When GaN:Zr (P63mc, [Zr] = 2.7×10²¹ cm⁻³, 6.25% of Ga sites) (periodic array of neutral dopants, at the undoped r2SCAN lattice, no spin-orbit coupling) is calculated with LAK on r2SCAN geometries (remark: not checked against measurements; dopant states pin the Fermi level, so the carrier count is an estimate), the mean energy of the third-lowest majority-spin Zr d conduction-band level relative to the VBM is 5.01 eV, the bottom of the third-lowest majority-spin Zr d level in the conduction band (above the valence band edge) is 4.16 eV, the top of the third-lowest majority-spin Zr d level in the conduction band (above the valence band edge) is 5.89 eV, the occupancy of the third-lowest spin-majority Zr-derived d level within the CB is 2 % and the share on Zr of the third-lowest majority-spin Zr d level in the conduction band is 47 %.